Computed values

formula & system & functional & remark & change in apparent activation energy relative to the clean surface, both measured from the gas phase [eV] \\
\hline
CH$_{3}$CH$_{2}$I* dissociation into CH$_{2}$CH$_{2}$I* + H* on the Ir(111) surface at an acac coverage of 3.1 nm⁻² & 1.61 nm² cell, acac: acetylacetonate & optB88-vdW//rev-vdW-DF2 & the same calculation in rev-vdW-DF2 missed its lab check on clean surfaces' barriers; the layer has a lower arrangement that the search missed; the barrier may be too high, as the path starts above the reactants' lowest state; the layer rearranges into a higher form than its reference, and a lower one may exist; the search may have missed a lower arrangement of the layer; it binds differently on the clean surface; the clean surface's cell may differ in width & 1.89 \\
surface reaction HCOOH* → HCO* + OH* on the (0001) facet of Ru precovered with 2.5 acac nm⁻² & 1.59 nm² cell, acac: acetylacetonate & optB88-vdW//rev-vdW-DF2 & the same calculation in rev-vdW-DF2 missed its lab check on clean surfaces' barriers; the clean surface's cell may differ in width & -0.07 \\
reaction Rh(acac)(cod)* → Rh(acac)* + cod* on Rh(111) precovered with 5.7 NH per nm² & 1.57 nm² cell, acac: acetylacetonate, cod: 1,5-cyclooctadiene & r2SCAN+rVV10//rev-vdW-DF2 & the same calculation in rev-vdW-DF2 missed its lab check on clean surfaces' barriers; the clean surface's value is doubtful; only an estimate, as no saddle converged; the slab's lower magnetic state isn't used; it binds differently on the clean surface & 2.26 \\
CH$_{3}$CH$_{2}$I* → CH$_{2}$CH$_{2}$I* + H* on Mo(110) precovered with 4.5 N(CH$_{3}$)$_{2}$/nm² & 1.12 nm² cell & rev-vdW-DF2 & this method missed its lab check on clean surfaces' barriers; the layer rearranges into a higher form than its reference, and a lower one may exist; a lower path, on which other bonds change too, may exist; the clean surface's value is doubtful; a reactant or product has no intact minimum & 1.79 \\
the reaction Al(N(CH3)2)3* → Al(N(CH3)2)2* + N(CH3)2* on Al/Ni-terminated NiAl(110) precovered with 2.4 dmap per nm² & 1.64 nm² cell, dmap: 1-dimethylamino-2-propoxide & r2SCAN+rVV10//rev-vdW-DF2 & the same calculation in rev-vdW-DF2 missed its lab check on clean surfaces' barriers; the layer has a lower arrangement that the search missed; the surface itself rearranges; the layer rearranges into a higher form than its reference, and a lower one may exist & 2.08 \\
SiH$_{2}$Cl$_{2}$* dissociating to SiHCl$_{2}$* + H* on Ni/Si-terminated NiSi(111) at 0.6 iPr-dad/nm² & 1.54 nm² cell, iPr-dad: 1,4-diisopropyl-1,4-diazabutadiene & optB88-vdW//rev-vdW-DF2 & the same calculation in rev-vdW-DF2 missed its lab check on clean surfaces' barriers; the clean surface's cell may differ in width; it binds differently on the clean surface & 0.03 \\
reaction AlH3(N(CH3)3)* → AlH2(N(CH3)3)* + H* on Al-terminated Al3Ta(110) precovered with 8.6 CH3O per nm² & 1.4 nm² cell & r2SCAN+rVV10//rev-vdW-DF2 & the same calculation in rev-vdW-DF2 missed its lab check on clean surfaces' barriers; the layer has a lower arrangement that the search missed; the surface itself rearranges; the layer rearranges into a higher form than its reference, and a lower one may exist; only an estimate, as no saddle converged; it binds differently on the clean surface; the clean surface's value is doubtful & 1.78 \\
reaction Ni(CH2CHCH2)(Cp)* → Ni(Cp)* + CH2CHCH2* on Ni-terminated δ-Ni2Si(100) (axes b < a < c) precovered with 13.4 Si per nm² & 1.05 nm² cell & rev-vdW-DF2 & this method missed its lab check on clean surfaces' barriers; the surface itself rearranges; it binds differently on the clean surface; the clean surface's value is doubtful & 0.92 \\
Si$_{2}$H$_{6}$* ⟶ SiH$_{3}$SiH$_{2}$* + H* on a 8.9 nm⁻² Cl-precovered, Si-terminated IrSi(011) surface (b < a < c) & 1.57 nm² cell & optB88-vdW//rev-vdW-DF2 & the same calculation in rev-vdW-DF2 missed its lab check on clean surfaces' barriers; it binds differently on the clean surface & 0.48 \\